DFT results

crystal  case  theory  remark  C_Q(⁷¹Ga) [MHz]
amorphous Ga-Zn oxide (Ga:Zn = 1:5)  Ga atom (bonded to 4 O; 3.13 Å from the defect) at an O vacancy (charge +2; the missing O was bonded to 1 Ga and 2 Zn; nearest metals Zn at 2.2 Å, Zn at 2.3 Å, Ga at 2.7 Å, Ga at 3.1 Å and Zn at 3.3 Å)  LAK on r²SCAN geometries  such values missed their lab check; a learned potential made the glass; includes a lasting rearrangement of the glass  -10.2